rhombohedral Cd3HgS2Se2 (space group R3m)
functional: OFR2
calculated minimum direct band gap: 0.241 eV

CaTi2O4-type magnesium aluminium oxide, +0.75% uniaxial strain along [100]
functional: PBEsol
calculated minimum direct band gap: 5.053 eV

tetragonal GeLi2Te4Zn (space group I-4)
functional: r2SCAN
calculated minimum direct band gap: 1.619 eV

tetragonal AgCl4MgRb (space group I4mm)
functional: DD-r²SCANH
calculated minimum direct band gap: 6.317 eV